[r2SCAN+U] MnGaRhO6 (space group P42nm, no. 102): Mn 3d PDOS per atom integrated over occupied states = 4.7, centre of gravity of the occupied Mn 3d states with respect to the Fermi energy = -4.41 eV, Ga 4s PDOS per atom integrated over occupied states = 0.5, centre of gravity of the occupied Ga 4s states with respect to the Fermi energy = -6.48 eV, Ga 4p PDOS per atom integrated over occupied states = 0.7, centre of gravity of the occupied Ga 4p states with respect to the Fermi energy = -4.71 eV
[r2SCAN+U] NiMn5O4(BO3)2 (space group Pmc21, no. 26): O 2p PDOS per atom integrated over occupied states = 5.1, DOS-weighted average of E − E_VBM over occupied O 2p states = -4.66 eV
[r²SCAN] Hf3Zr7Ga3Sb3 (space group P-62m, no. 189): Ga 4p PDOS per atom integrated over occupied states = 2.5, centre of gravity of the occupied Ga 4p states with respect to the Fermi energy = -2.14 eV, Sb 5s PDOS per atom integrated over occupied states = 1.4, centre of gravity of the occupied Sb 5s states with respect to the Fermi energy = -10.65 eV, Sb 5p PDOS per atom integrated over occupied states = 3.5, centre of gravity of the occupied Sb 5p states with respect to the Fermi energy = -3.94 eV
[r²SCAN] Cu6Au2Ge (space group P2/m): Ge 4p PDOS per atom integrated over occupied states = 3.2, centre of gravity of the occupied Ge 4p states with respect to the Fermi energy = -4.23 eV
[r²SCAN] Am4Cm6O19 (space group Cm): Am 6d PDOS per atom integrated over occupied states = 1.3, centre of gravity of the occupied Am 6d states with respect to the Fermi energy = -4.07 eV, Am 5f PDOS per atom integrated over occupied states = 5.9, centre of gravity of the occupied Am 5f states with respect to the Fermi energy = -1.57 eV, Cm 6d PDOS per atom integrated over occupied states = 1.2, Cm 6d band centre vs. E_F (occupied states) = -3.66 eV
[r²SCAN] FeRh4Ge2 (space group R-3m, no. 166): Ge 4p PDOS per atom integrated over occupied states = 2.8, centre of gravity of the occupied Ge 4p states with respect to the Fermi energy = -4.39 eV
[r²SCAN] MgTe2O5 (space group Pbcn, no. 60): Te 5s PDOS per atom integrated over occupied states = 1.4, DOS-weighted average of E − E_VBM over occupied Te 5s states = -8.70 eV, Te 5p PDOS per atom integrated over occupied states = 1.9, DOS-weighted average of E − E_VBM over occupied Te 5p states = -5.07 eV, O 2p PDOS per atom integrated over occupied states = 5.1, DOS-weighted average of E − E_VBM over occupied O 2p states = -3.48 eV
[r2SCAN+rVV10] C3H2F3N3S (space group P21/c, no. 14): C 2p PDOS per atom integrated over occupied states = 1.9, DOS-weighted average of E − E_VBM over occupied C 2p states = -6.76 eV, H 1s PDOS per atom integrated over occupied states = 0.5, DOS-weighted average of E − E_VBM over occupied H 1s states = -7.97 eV, N 2p PDOS per atom integrated over occupied states = 3.6, DOS-weighted average of E − E_VBM over occupied N 2p states = -4.83 eV
[r²SCAN] Ba2AuIn2 (space group C2/m, no. 12): Ba 5p PDOS per atom integrated over occupied states = 6.0, centre of gravity of the occupied Ba 5p states with respect to the Fermi energy = -14.12 eV, Au 5d PDOS per atom integrated over occupied states = 9.7, centre of gravity of the occupied Au 5d states with respect to the Fermi energy = -4.57 eV, In 5s PDOS per atom integrated over occupied states = 1.5, centre of gravity of the occupied In 5s states with respect to the Fermi energy = -5.07 eV
[r²SCAN] Ba3ZnSb2O9 (space group P-3m1, no. 164): Sb 5p PDOS per atom integrated over occupied states = 1.1, DOS-weighted average of E − E_VBM over occupied Sb 5p states = -4.54 eV, O 2p PDOS per atom integrated over occupied states = 5.2, DOS-weighted average of E − E_VBM over occupied O 2p states = -1.89 eV
[r2SCAN+rVV10] KGa2Cl7 (space group Pna21): K 3p PDOS per atom integrated over occupied states = 6.0, DOS-weighted average of E − E_VBM over occupied K 3p states = -11.16 eV, Ga 4s PDOS per atom integrated over occupied states = 0.9, DOS-weighted average of E − E_VBM over occupied Ga 4s states = -7.41 eV, Ga 4p PDOS per atom integrated over occupied states = 1.5, Cl 3p PDOS per atom integrated over occupied states = 5.4
[r²SCAN] MoRuRhIr (space group Pmmm, no. 47): Mo 4d PDOS per atom integrated over occupied states = 5.0, centre of gravity of the occupied Mo 4d states with respect to the Fermi energy = -3.53 eV, Ru 4d PDOS per atom integrated over occupied states = 7.2, centre of gravity of the occupied Ru 4d states with respect to the Fermi energy = -3.07 eV, Rh 4d PDOS per atom integrated over occupied states = 8.1, centre of gravity of the occupied Rh 4d states with respect to the Fermi energy = -3.46 eV